| crystal | space group | system | theory | remark | formation enthalpy [eV per atom] |
|---|---|---|---|---|---|
| HfV$_3$Si$_4$ | #25 | - | PET-OMAD-S (machine-learned potential) | - | -0.38 |
| Hg$_2$V$_2$OF$_6$ | #141 | - | PBE+U | - | -2.34 |
| LaZn3Si2 | P6/mmm | - | revTPSS | - | -0.23 |
| Cu3Au-type Pt$_3$Mn | - | magnetic ordering: ferromagnetic | DFT (r2SCAN) | - | -0.53 |
| Rb2Sn2Cl3I3 | Pmmm | - | rev-vdW-DF2 | - | -1.33 |
| Ta$_2$V$_2$CN$_3$ | #187 | - | PET-OMAD-S (machine-learned potential) | - | -1.00 |
| CaSnO$_2$ | #51 | - | DFT (PBEsol) | - | -2.08 |
| Eu2ZnP2 | Cmc21 | - | PBE+U | - | -0.97 |
| ordered Ga$_{0.5}$Al$_{0.5}$N | #12 | - | PET-OMat-S+D3(BJ) (machine-learned potential) | - | -0.90 |
| In$_6$N$_2$As$_3$Sb | #156 | - | DFT-LDA | - | 0.06 |
| In4AlGa3N7Sb | Pm | - | PET-MAD-S 1.6 (machine-learned potential) | - | -0.30 |
| La2NiCdSb4 | P-4m2 | - | DFT (PBEsol) | - | -0.71 |
| RuCuAl$_2$ | #123 | - | DFT (PBE) | doubtful: it includes the strain energy of another functional's geometry | -0.50 |
| ordered PbS$_{0.4}$Se$_{0.6}$ | #12 | - | DFT (PBEsol) | - | -0.54 |
| CsRbMg$_2$Cl$_6$ | #187 | - | PET-MAD-S 1.6+D3(BJ) (machine-learned potential) | - | -2.33 |
| Ni$_2$CuAl$_3$ | #6 | - | MACE-MPA-0 (machine-learned potential) | - | -0.27 |